r2SCAN+rVV10 predicts that ordered GeSe0.5S0.5 (Pmc21) (at 300 kelvin) has a phonon frequency below which 50% of the heat is carried of 50 cm^-1 and a phonon frequency below which 90% of the heat is carried of 105 cm^-1.
r2SCAN+rVV10 gives Cs2S3Si (C2/m) a F_vib(50 K) of 34 meV/atom, a F_vib(100 K) of 28 meV/atom, a F_vib(200 K) of 3 meV/atom, a F_vib(298 K) of -32 meV/atom, a F_vib(600 K) of -179 meV/atom and a F_vib(1000 K) of -434 meV/atom.
r2SCAN predicts that intermetallic RuSn2 (I4/mcm) has a plasma frequency of 5.5 eV, a Fermi velocity v_F (rms) of 0.66 ×10⁶ m/s, a DOS at E_F summed over both spin channels of 0.53 per eV per atom, a λ_ep of 0.49, a transport EPC parameter of 0.52 and an energy below which phonons contribute 50% of the transport coupling constant λ_tr of 11 meV.
r2SCAN gives the barium gallium oxide BaGa12O19 (P63mc) a dominant Raman mode frequency of 659 cm^-1, an area % of the strongest Raman peak of 14, an absolute Raman scattering efficiency of the strongest line of 25 ×10⁻⁹ per cm per sr, a summed Raman efficiency ΣS_i (all peaks) of 180 ×10⁻⁹ per cm per sr and an orientationally averaged clamped-ion permittivity of 3.94.